DFT results

| Compound | Space group | Theory | ΔHf [eV per atom] |
|---|---|---|---|
| Hf2CN | Pmma | DFT-PBEsol | -1.33 |
| Sr3La2O5Te | P4/mmm | DFT-HSE06 | -2.76 |